DFT results

crystal & space group & case & theory & remark & result \\
\hline
MoIn$_{31}$P$_{32}$ & P$\bar{4}$3m, cubic & - & hybrid DFT (HSE06) & - & calculated band-gap energy 0.71 eV \\
CuGa$_{3}$As$_{2}$Te$_{2}$ & P$\bar{4}$m2, tetragonal & (114) facet & DFT (r2SCAN) & - & surface energy per unit area 0.51 J/m^2 \\
WC-type TaN & - & dilute Ir dopant & DFT (r2SCAN) & - & E$_{sol}$(Ir_Ta) 3.56 eV; enthalpy of solution of Ir substituting for Ta at the solubility limit 4.04 eV; misfit volume of substitutional iridium on the tantalum sublattice 0.8 Å^3 \\
HfTi$_{3}$ & P6$_{3}$/mmc, hexagonal & (0001) facet & DFT-PBEsol & - & surface energy per unit area 2.08 J/m^2 \\
Hf3Nb2Al3 & P63/mcm & - & DFT (r2SCAN) & - & average volume per atom 18.8 Å^3/atom \\
YBi$_{3}$Ru$_{4}$O$_{14}$ & R$\bar{3}$m, rhombohedral & - & DFT (r2SCAN) & the magnetic order is undecided & maximum local moment m$_{max}$ 1.07 Bohr magnetons; net magnetization 0.01 T; unsigned degree of spin polarisation at E$_{F}$ 19 % \\
TaV$_{2}$C$_{2}$ & R$\bar{3}$m, rhombohedral & He at an interstitial site & DFT (r2SCAN) & - & He binding energy (one added atom) -3.43 eV; effective volume of one added helium atom 5.3 Å^3; net cell magnetic moment change ΔM for one added He atom 0.00 Bohr magnetons \\
BiIn$_{3}$Te$_{2}$ & I4/mmm, tetragonal & (001) facet & RPBE & - & vacuum work function 4.39 eV \\